Calculated properties

At the r2SCAN molecular dynamics level, the recoil ejection of SiF3 from the surface of Si0.5Ge0.5(100)-(2×1), with one H on each dimer atom, then modified (H replaced by F: 4.9 per nm²) (T = 0 K, supercell area 1.22 nm², one trajectory following a 4.057 eV outward normal recoil of the whole SiF$_{3}$ species, with its Si atom 0.89 Å deeper than the topmost atom and 1 Si–Ge bond to the surface) shows a SiF$_{3}$ restoring force (t = 17.8 fs) of 1.80 eV/Å, a SiF$_{3}$ restoring force (t = 37.3 fs) of 2.01 eV/Å, a SiF$_{3}$ restoring force (t = 59.8 fs) of 1.72 eV/Å, a SiF$_{3}$ restoring force (t = 91.3 fs) of 1.03 eV/Å and a SiF$_{3}$ restoring force (t = 133.3 fs) of 0.54 eV/Å.